| Formula | Symmetry | System | Functional | Remark | Result |
|---|---|---|---|---|---|
| AlInGa6N8 | P1 | - | SCAN | doubtful: it includes the strain energy of another functional's geometry | E_mix (ref. InGa3N4 and AlGa3N4, both Cm) 1.710 meV per atom |
| InGaS2 | No. 160 | - | PET-OMAD-S+D3(BJ) (machine-learned potential) | without LO-TO splitting | highest-frequency Γ mode without LO–TO splitting 332 cm-1 |
| Li3In | No. 139 | - | DFT-PBE | - | DOS near EF (about ±0.4 eV) 0.381 states/eV per atom |
| GeSi2N4 | No. 11 | (010) face, film thickness 4.4 Å | PBE0@PBE | - | EA 4.56 eV |